{"compound": "Cs2YLuS4", "space_group": "P-3m1", "method": "PET-MAD-S 1.6+D3(BJ) (machine-learned potential)", "isotropic shear modulus μ (Hill approximation) [GPa]": 29.86, "isotropic Young's modulus in the Voigt–Reuss–Hill (VRH) scheme [GPa]": 74.08, "c11 [GPa]": 87.96, "c12 [GPa]": 28.05, "c13 [GPa]": 25.64, "c33 [GPa]": 93.77}